First-principles data

NiSi(010) (MnP prototype) with randomly placed, subsequently annealed O atoms at an areal density of 7.9 per nm², arithmetic mean, n = 2 samples, simulation cell 114 Å² in area by r²SCAN + Boltzmann transport (remark: this method missed its lab check on pure metals) → diffuse scattering fraction 1 - p (0 for specular scattering) 0.803, current-direction-averaged slope of film resistivity versus inverse thickness per surface, thick-film limit 17.43 μΩ cm nm, dρ/d(1/t) per surface in the thick-film limit, J ∥ [100] 14.09 μΩ cm nm, dρ/d(1/t) per surface in the thick-film limit, J ∥ [001] 20.77 μΩ cm nm
CsCl-type ScAl(110) under a thin melt-quenched TiN layer, layer of 44 atoms per nm², mean of 2 samples, 128 Å² surface cell by LAK + Boltzmann transport (remark: the same calculation in r2SCAN missed its lab check on pure metals; a learned potential made the layer; the bare face reconstructs in this cell; so thin a layer can crystallize, which makes the result depend on the cell) → diffuse scattering fraction 1 - p (0 for specular scattering) 0.463, current-direction-averaged slope of film resistivity versus inverse thickness per surface, thick-film limit 17.82 μΩ cm nm, dρ/d(1/t) per surface in the thick-film limit, J ∥ [001] 17.71 μΩ cm nm, dρ/d(1/t) per surface in the thick-film limit, J ∥ [1-10] 17.92 μΩ cm nm
L12 Al3Zr(111) with one adsorbed N atom per cell, 116 Å² surface cell by r²SCAN + Boltzmann transport (remark: this method missed its lab check on pure metals; a wider cell would probably scatter more) → diffuse scattering fraction 1 - p (0 for specular scattering) 0.587, resistivity increase due to surface scattering times film thickness, per surface, for thick films 10.31 μΩ cm nm, diffuse scattering cross section per defect 11.0 Å², rise in ρd above the clean-surface value, normalised to one defect per nm² 1.93 μΩ cm nm
(0001) surface of hexagonal close-packed ruthenium with one adsorbed oxygen atom per surface cell, surface area per cell: 101 Å² by LAK + Boltzmann transport (remark: the same calculation in r2SCAN missed its lab check) → diffuse scattering fraction 1 - p (0 for specular scattering) 0.429, resistivity increase due to surface scattering times film thickness, per surface, for thick films 3.08 μΩ cm nm, diffuse scattering cross section per defect 39.9 Å², rise in ρd above the clean-surface value, normalised to one defect per nm² 2.86 μΩ cm nm
bcc Mo(211) roughened by 0.5 monolayer of its own atoms on random lattice sites and then with 4.1 Cl atoms per nm², deposited at random and annealed, arithmetic mean, n = 2 samples, simulation cell 146 Å² in area by r²SCAN + Boltzmann transport (remark: this method missed its lab check) → diffuse scattering fraction 1 - p (0 for specular scattering) 0.794, current-direction-averaged slope of film resistivity versus inverse thickness per surface, thick-film limit 9.10 μΩ cm nm, dρ/d(1/t) per surface in the thick-film limit, J ∥ [1-1-1] 7.81 μΩ cm nm, dρ/d(1/t) per surface in the thick-film limit, J ∥ [01-1] 10.40 μΩ cm nm
O-adsorbed Si-terminated CoSi2(100) surface of the fluorite phase, 1 O atom per cell, surface area per cell: 113 Å² by r²SCAN + Boltzmann transport (remark: this method missed its lab check on pure metals; the bare face reconstructs in this cell) → diffuse scattering fraction 1 - p (0 for specular scattering) 0.639, resistivity increase due to surface scattering times film thickness, per surface, for thick films 10.47 μΩ cm nm, diffuse scattering cross section per defect 0.7 Å², rise in ρd above the clean-surface value, normalised to one defect per nm² 0.12 μΩ cm nm
fcc Ir(111) with 7.8 N atoms per nm², deposited at random and annealed, mean of 2 samples, 102 Å² surface cell by LAK + Boltzmann transport (remark: the same calculation in r2SCAN missed its lab check) → diffuse scattering fraction 1 - p (0 for specular scattering) 0.842, resistivity increase due to surface scattering times film thickness, per surface, for thick films 4.98 μΩ cm nm
IrAl(110) (CsCl structure) roughened with 0.75 ML of native adatoms randomly placed on lattice sites, arithmetic mean, n = 2 samples, simulation cell 101 Å² in area by r²SCAN + Boltzmann transport (remark: this method missed its lab check on pure metals; a wider cell would probably scatter more) → diffuse scattering fraction 1 - p (0 for specular scattering) 0.455, current-direction-averaged slope of film resistivity versus inverse thickness per surface, thick-film limit 19.77 μΩ cm nm, dρ/d(1/t) per surface in the thick-film limit, J ∥ [001] 15.38 μΩ cm nm, dρ/d(1/t) per surface in the thick-film limit, J ∥ [1-10] 24.01 μΩ cm nm
(111) surface of Al3Lu in the L1_2 structure after adsorption of one O atom per simulation cell, surface area per cell: 120 Å² by r²SCAN + Boltzmann transport (remark: this method missed its lab check on pure metals) → diffuse scattering fraction 1 - p (0 for specular scattering) 0.743, resistivity increase due to surface scattering times film thickness, per surface, for thick films 16.30 μΩ cm nm, diffuse scattering cross section per defect 12.2 Å², rise in ρd above the clean-surface value, normalised to one defect per nm² 2.67 μΩ cm nm
fcc Cu(100) surface with one Ta adatom per surface cell, surface area per cell: 102 Å² by r²SCAN + Boltzmann transport (remark: this method missed its lab check) → diffuse scattering fraction 1 - p (0 for specular scattering) 0.661, resistivity increase due to surface scattering times film thickness, per surface, for thick films 7.54 μΩ cm nm, diffuse scattering cross section per defect 66.9 Å², rise in ρd above the clean-surface value, normalised to one defect per nm² 7.64 μΩ cm nm
Al-terminated θ-CuAl2(110) under a thin melt-quenched Ta layer, layer of 26 atoms per nm², mean of 2 samples, cut with its top layer 1.35 Å above the next (Al) layer, termination variant 1, 163 Å² surface cell by LAK + Boltzmann transport (remark: the same calculation in r2SCAN missed its lab check on pure metals; a learned potential made the layer; so thin a layer can crystallize, which makes the result depend on the cell) → diffuse scattering fraction 1 - p (0 for specular scattering) 0.925, current-direction-averaged slope of film resistivity versus inverse thickness per surface, thick-film limit 12.43 μΩ cm nm, dρ/d(1/t) per surface in the thick-film limit, J ∥ [001] 11.16 μΩ cm nm, dρ/d(1/t) per surface in the thick-film limit, J ∥ [1-10] 13.70 μΩ cm nm
Mo/Si-terminated A15 Mo3Si(100) roughened by 0.5 monolayer of its own atoms on random lattice sites, arithmetic mean, n = 2 samples, simulation cell 95 Å² in area by r²SCAN + Boltzmann transport (remark: this method missed its lab check on pure metals) → diffuse scattering fraction 1 - p (0 for specular scattering) 0.819, current-direction-averaged slope of film resistivity versus inverse thickness per surface, thick-film limit 16.35 μΩ cm nm, thickness times the resistivity added by one surface of a thick film, for current along whichever of two perpendicular surface axes is less resistive 15.81 μΩ cm nm, Δρ·d per surface (thick-film limit, current along the higher-resistivity of two orthogonal in-plane axes) 16.89 μΩ cm nm
RuAl(110) (CsCl prototype) with randomly placed, subsequently annealed O atoms at an areal density of 15.9 per nm², arithmetic mean, n = 2 samples, simulation cell 101 Å² in area by LAK + Boltzmann transport (remark: the same calculation in r2SCAN missed its lab check on pure metals) → diffuse scattering fraction 1 - p (0 for specular scattering) 0.676, current-direction-averaged slope of film resistivity versus inverse thickness per surface, thick-film limit 7.40 μΩ cm nm, dρ/d(1/t) per surface in the thick-film limit, J ∥ [001] 3.48 μΩ cm nm, dρ/d(1/t) per surface in the thick-film limit, J ∥ [1-10] 11.33 μΩ cm nm
Al-terminated CsCl-type NiAl(111) with 7.8 O atoms per nm², deposited at random and annealed, arithmetic mean, n = 2 samples, simulation cell 128 Å² in area by PBEsol + Boltzmann transport (remark: the same calculation in r2SCAN missed its lab check on pure metals) → diffuse scattering fraction 1 - p (0 for specular scattering) 0.905, resistivity increase due to surface scattering times film thickness, per surface, for thick films 14.16 μΩ cm nm
Al-adsorbed Si-terminated NiSi2(111) surface of the fluorite phase, 1 Al atom per cell, surface termination: first layer 0.78 Å above second layer ((Ni)), surface unit cell area 151 Å² by LAK + Boltzmann transport (remark: the same calculation in r2SCAN missed its lab check on pure metals) → diffuse scattering fraction 1 - p (0 for specular scattering) 0.567, resistivity increase due to surface scattering times film thickness, per surface, for thick films 17.77 μΩ cm nm, diffuse scattering cross section per defect 8.6 Å², rise in ρd above the clean-surface value, normalised to one defect per nm² 2.69 μΩ cm nm
Al-terminated θ-CuAl2(100) roughened by a half-monolayer strip of its own atoms between two straight steps, cut with its top layer 1.09 Å above the next (Al) layer, steps about 12.0 Å apart, 115 Å² surface cell by PBEsol + Boltzmann transport (remark: the same calculation in r2SCAN missed its lab check on pure metals; the bare face reconstructs in this cell) → diffuse scattering fraction 1 - p (0 for specular scattering) 0.791, current-direction-averaged slope of film resistivity versus inverse thickness per surface, thick-film limit 11.18 μΩ cm nm, Δρ·d per surface (thick-film limit, current along [001], parallel to the steps) 8.65 μΩ cm nm, excess resistivity–thickness product per surface in the thick-film limit, with current along [010] normal to the step edges 13.69 μΩ cm nm
fcc Rh(110) slab with a clean, flat surface, (1×1) surface cell by r²SCAN + Boltzmann transport (remark: this method missed its lab check) → diffuse scattering fraction 1 - p (0 for specular scattering) 0.519, current-direction-averaged slope of film resistivity versus inverse thickness per surface, thick-film limit 3.10 μΩ cm nm, dρ/d(1/t) per surface in the thick-film limit, J ∥ [1-10] 2.33 μΩ cm nm, dρ/d(1/t) per surface in the thick-film limit, J ∥ [001] 3.86 μΩ cm nm, fraction of drift momentum lost in electron scattering, 1 - p, before relaxation (0 if specular) 0.583, thickness-normalized surface resistivity contribution, Δρ·t per surface, thick film, hypothetical perfectly diffuse surface 5.97 μΩ cm nm
bcc W(100) under a monolayer of hexagonal BN, surface area per cell: 161 Å² by PBEsol + Boltzmann transport (remark: the same calculation in r2SCAN missed its lab check; the bare face reconstructs in this cell) → diffuse scattering fraction 1 - p (0 for specular scattering) 0.804, resistivity increase due to surface scattering times film thickness, per surface, for thick films 13.91 μΩ cm nm
Ru2Al3(110) (Os2Al3 prototype) with randomly placed, subsequently annealed O atoms at an areal density of 7.7 per nm², arithmetic mean, n = 2 samples, simulation cell 155 Å² in area by LAK + Boltzmann transport (remark: the same calculation in r2SCAN missed its lab check on pure metals) → diffuse scattering fraction 1 - p (0 for specular scattering) 0.781, current-direction-averaged slope of film resistivity versus inverse thickness per surface, thick-film limit 40.07 μΩ cm nm, dρ/d(1/t) per surface in the thick-film limit, J ∥ [1-10] 24.15 μΩ cm nm, dρ/d(1/t) per surface in the thick-film limit, J ∥ [001] 55.98 μΩ cm nm
Pd/Si-terminated Fe2P-type Pd2Si(0001) with 12.4 O atoms per nm², deposited at random and annealed, mean of 2 samples, cut with its top layer 1.75 Å above the next (Pd/Si) layer, termination variant 1, 145 Å² surface cell by r²SCAN + Boltzmann transport (remark: this method missed its lab check on pure metals; some of the deposited atoms didn't stay) → diffuse scattering fraction 1 - p (0 for specular scattering) 0.529, resistivity increase due to surface scattering times film thickness, per surface, for thick films 26.40 μΩ cm nm
Al-terminated θ-CuAl2(110) under a graphene monolayer, cut with its top layer 1.35 Å above the next (Al) layer, termination variant 1, 163 Å² surface cell by LAK + Boltzmann transport (remark: the same calculation in r2SCAN missed its lab check on pure metals) → diffuse scattering fraction 1 - p (0 for specular scattering) 0.393, current-direction-averaged slope of film resistivity versus inverse thickness per surface, thick-film limit 5.29 μΩ cm nm, dρ/d(1/t) per surface in the thick-film limit, J ∥ [001] 4.22 μΩ cm nm, dρ/d(1/t) per surface in the thick-film limit, J ∥ [1-10] 6.35 μΩ cm nm
D022 Al3Hf(112) roughened by a half-monolayer strip of its own atoms between two straight steps, steps about 11.1 Å apart, 116 Å² surface cell by PBEsol + Boltzmann transport (remark: the same calculation in r2SCAN missed its lab check on pure metals) → diffuse scattering fraction 1 - p (0 for specular scattering) 0.665, current-direction-averaged slope of film resistivity versus inverse thickness per surface, thick-film limit 17.59 μΩ cm nm, Δρ·d per surface (thick-film limit, current along [11-1], parallel to the steps) 18.12 μΩ cm nm, excess resistivity–thickness product per surface in the thick-film limit, with current along [1-10] normal to the step edges 17.02 μΩ cm nm
C54 TiSi2(001) with one adsorbed C atom per cell, 157 Å² surface cell, with a the shortest axis and c the longest by LAK + Boltzmann transport (remark: the same calculation in r2SCAN missed its lab check on pure metals; the bare face reconstructs in this cell) → diffuse scattering fraction 1 - p (0 for specular scattering) 0.491, current-direction-averaged slope of film resistivity versus inverse thickness per surface, thick-film limit 8.03 μΩ cm nm, dρ/d(1/t) per surface in the thick-film limit, J ∥ [100] 8.06 μΩ cm nm, dρ/d(1/t) per surface in the thick-film limit, J ∥ [010] 8.01 μΩ cm nm, diffuse scattering cross section per defect 35.4 Å², rise in ρd above the clean-surface value, normalised to one defect per nm² 5.79 μΩ cm nm
fcc Al(111) with an O coverage of 8.1 atoms/nm², randomly deposited and annealed, arithmetic mean, n = 2 samples, simulation cell 111 Å² in area by LAK + Boltzmann transport (remark: the same calculation in r2SCAN missed its lab check) → diffuse scattering fraction 1 - p (0 for specular scattering) 0.918, resistivity increase due to surface scattering times film thickness, per surface, for thick films 8.88 μΩ cm nm